Computed values

crystal; symmetry; case; method; remark; result; lab value
Pd3Te (110) surface; I-4; d_slab = 14.4 Å; HSE03; -; theoretical band-gap energy 0.0 eV; bulk Pd3Te (phase not stated): band gap 0 eV (a metal, no gap)
NbTi3; Amm2; -; vdW-DF-cx; doubtful: it includes the strain energy of another functional's geometry; formation energy from the elements 0.0 eV atom⁻¹; -